Calculated properties

| crystal | symmetry | case | theory | remark | surface energy γ [J/m^2] |
|---|---|---|---|---|---|
| sphalerite-type cadmium selenide | - | (110) facet, 10.8 Å slab | PET-OMAD-S (machine-learned potential) | - | 0.3 |
| SnZnSeTe | R3m, No. 160 | (11-20) facet, 4.1 Å slab | PBEsol | - | 0.1 |
| RuNiGe2 | P4/mmm, No. 123 | (110) facet, 6.5 Å slab | PBE | - | 0.8 |
| ZrNiGe2 | Pmn21, No. 31 | (100) facet, 7.8 Å slab | RPBE | doubtful: it includes the strain energy of another functional's geometry | 0.9 |
| W4Mo | Fmmm | (010) surface, 4.5 Å film | r2SCAN | doubtful: it includes the strain energy of another functional's geometry | 3.3 |
| RuNiAl2 | P4/mmm, No. 123 | (110) facet, 6.3 Å slab | PBE | doubtful: it includes the strain energy of another functional's geometry | 1.9 |
| corundum-type titanium sesquioxide | - | (0001) facet, 4.7 Å slab | LDA | doubtful: it includes the strain energy of another functional's geometry | 1.5 |
| GaAlP2 | R3m, No. 160 | (11-20) facet, 5.8 Å slab | PBE | - | 0.9 |
| Sc2InN3 | I4/mmm | (110) surface, 4.6 Å film | PET-OMat-S (machine-learned potential) | - | 0.9 |
| rutile-type ruthenium(IV) oxide | - | (100) facet, 8.9 Å slab | PBEsol | - | 1.7 |
| AgAu2 | Immm | (010) surface, 10.2 Å film | WC | doubtful: it includes the strain energy of another functional's geometry | 1.3 |
| InBNSb | P3m1, No. 156 | (11-20) facet, 5.4 Å slab | PBEsol | - | 0.5 |